adsorbed CH3C on the Si-terminated (112) surface of tetragonal MoSi2, 1.24 nm² cell / RPBE//rev-vdW-DF2 (remark: not checked against measurements; the surface itself rearranges) / mean formation energy per adsorbate (4.8 per nm², against CH4(g) and H2(g)): 2.24 eV / mean formation energy per adsorbate (5.6 per nm², against CH4(g) and H2(g)): 2.36 eV / mean formation energy per adsorbate (6.5 per nm², against CH4(g) and H2(g)): 2.46 eV / mean formation energy per adsorbate (7.3 per nm², against CH4(g) and H2(g)): 2.58 eV / mean formation energy per adsorbate (8.9 per nm², against CH4(g) and H2(g)): 2.92 eV
N adlayer on the Si-terminated CoSi2(111) surface, 1.12 nm² cell / optB88-vdW//rev-vdW-DF2 (remark: not checked against measurements) / mean formation energy per adsorbate (0.9 per nm², against N2(g)): 0.38 eV